Simulation summary

MnCo2Ge (Fm-3m) by r²SCAN (remark: doubtful: the average over energy may be far from the value at the Fermi level itself, and can even change the other way) -> spin polarisation of the electronic states near the Fermi level 62.29 %